Calculated properties

LaYAl2O6 (space group Pm) / SevenNet-l3i5 (machine-learned potential) / lowest optical phonon at the zone centre (negative if imaginary) -203.9 cm⁻¹
Sr2InPO6 (space group Fm-3m) / LDA / calculated band gap 1.51 eV
InBGaAl2N5 (space group R3m) / optB88-vdW / hole mass (harmonic mean over directions) 0.670 m_e
NaV6O15F (space group Amm2) / PBE+U / net magnetic moment 0.00 μB/atom